First-principles data

amorphous SiO2 with 4.1 OH per nm², reaction O-H* + Si(nPr)(OMe)3 → O-Si(nPr)(OMe)2* + MeOH (first ligand exchange), 1.45 nm² cell by ωB97M-V//r2SCAN+rVV10 with a CCSD(T) cluster correction (remark: r2SCAN+rVV10 missed its lab check on barriers; one patch of a glass that a learned potential made) -> activation barrier from the adsorbed state 1.53 eV, ETS − E(separated reactants) 0.06 eV, barrier for the back reaction of the adsorbed products 1.52 eV, overall energy barrier including desorption (largest rise from any state to a later one) 1.53 eV
mono-H-terminated Si(111), one H per top-layer Si, etch step (*Si)GeI3 + HCl(g) → *SiH + GeI3Cl(g) (HCl breaking the last Ge-Si back bond), 1.15 nm² surface cell by r2SCAN+rVV10 (remark: this method missed its lab check on barriers; a lower path may exist) -> intrinsic activation energy (relative to the adsorbed reactant) 2.45 eV, ETS − E_separated reactants 2.21 eV, ETS − E_products(ads) 2.38 eV, overall barrier including desorption (largest rise from any state to a later one) 2.45 eV